LAK on r²SCAN geometries gives an O atom (bonded to 3 In at 2.04 to 2.59 Å) in amorphous InGaZnO4 generated with a cooling rate of 3 K/ps (non-defective cell, melt-quench realization 1) (remark: such values missed their lab check; a learned potential made the glass) a ¹⁷O quadrupolar coupling constant C_Q of 4.72 MHz.
GGA-PBEsol gives charge-compensated Al/Si co-doped polar orthorhombic Hf0.5Zr0.5O2 (Pca2_1) with Al on 6.25% and Si on 3.12% of cation sites and vacancies on 1.56% of O sites (at zero stress, single quasirandom Zr15Hf14Al2SiO63 supercell without domain walls, tensor axes: 1 long axis, 3 along P (P = 0 in fluorite)) (remark: not checked against measurements) a thin-film piezoelectric coefficient d33,f along c, substrate-clamped of -5.26 pm/V.
r²SCAN gives the polar Pca2₁ phase of ZrO2 with 6.25 cat.% La and compensating vacancies on 1.56% of O sites (at zero stress, single quasirandom Zr30La2O63 supercell without domain walls, tensor axes: 1 long axis, 3 along P (P = 0 in fluorite)) (remark: not checked against measurements) a C44 of 80 GPa, a C55 of 70 GPa and a C66 of 102 GPa.
r²SCAN+rVV10 gives interstitial Al in 2H-MoSe2 (P63/mmc) (remark: this charge state isn't settled) an aluminum Bader net charge at a total defect charge of +3 of 2.22 e.
GGA-PBEsol predicts that a free-standing [100] nanowire (d = 0.45 nm) of CoAl (Pm-3m) (modeled as a periodic Al2Co2 cell of 4 atoms) has a largest atomic moment, m_max of 0.66 μB, a minimum atomic magnetic moment m_min (negative when opposite to the largest moment) of -0.03 μB and a net magnetic moment per 4-atom cell (sum of atomic moments) of 1.26 μB.
ωB97M-V//PBE0-D3(BJ) predicts that the gas-phase reaction PH2(NEtMe) → PH2 + NEtMe (remark: not checked against measurements) has an enthalpy of bond dissociation at 298 K of 278.3 kJ/mol, a reaction Gibbs energy, ΔrG, at T = 298 K and p = 1 bar of 226 kJ/mol, a reaction Gibbs energy, ΔrG, at T = 500 K and p = 1 bar of 190 kJ/mol and a reaction Gibbs energy, ΔrG, at T = 700 K and p = 1 bar of 155 kJ/mol.
ωB97M(2)//PBE0-D3(BJ) gives the gas-phase reaction Ni(dmamp)2 + NH3 → Ni(NH2)(dmamp) + Hdmamp (dmamp: 1-dimethylamino-2-methyl-2-propoxo) (remark: not checked against measurements; far from the other functionals; a ground state's spin is unsure) a molar enthalpy of reaction, Δ_rH_m, at 298 K of 170.1 kJ/mol.
r²SCAN gives antipolar orthorhombic (Pbca) Hf0.5Zr0.5O2 with La on 6.25% of the cation sites and compensating vacancies on 1.56% of the O sites (clamped to the polar phase's (001) plane at +2% biaxial strain, in its own lowest orientation, one quasi-random Hf15Zr15La2O63 cell) (remark: not checked against measurements) a pseudocubic lattice parameter, shortest axis of 4.982 Å, a median of the three pseudocubic lattice parameters of 5.179 Å and a long-axis lattice parameter of the pseudocubic cell of 5.404 Å.
RPBE//rev-vdW-DF2 predicts that the reaction CCHC* → CHC* + C* on Ir(211) has a forward activation barrier from the adsorbed reactant of 1.16 eV.
r²SCAN predicts that a freestanding 1.12-nm-thick (110)-oriented thin film of Mo (Im-3m) (thickness: 5 atomic layers, adsorbate: H (ordered, top side only), coverage: 7.1 atoms/nm²) has a density of states at the Fermi energy per conductor atom of 0.757 states/(eV atom).
ωB97M-V/SMD//B3LYP-D4 predicts that the second transition state in the aqueous cleavage of the Si-Si bond of Si(BH3⁻)(SiH3)(OH)-SiH3 (a cluster model of silicon with boron) by OH⁻ (3 further explicit waters, etchant at 1 mol/L, associative path; at this point: Si-Si breaks) (remark: continuum solvation is poor at so high a charge) has a Wiberg bond order (WBO) of the silicon–silicon bond to the leaving group of 0.28, a q_IAO(central Si) of 1.07 e and a leaving-silicon IAO charge of -0.16 e.
r²SCAN-D4/SMD//B3LYP-D4 gives the aqueous cleavage of the Si-O bond of Si(CH3)-O at a corner of the cage Si4O6, whose other corners bear H (a cluster model of a low-k organosilicate) by water (direct pathway with no adduct intermediate, in pure water, 3 extra water molecules treated explicitly) (remark: this method missed its lab check) a relative Gibbs energy of the pre-reactive complex (25 °C, separated reactants as zero) of 24.1 kJ/mol, a Gibbs energy of activation Δ‡G at 25 °C referenced to the separated reactants (Si–O bond making and breaking, 4 hydrogen transfers) of 70.0 kJ/mol and a product-complex free energy at 25 °C, referenced to the free reactants of -55.2 kJ/mol.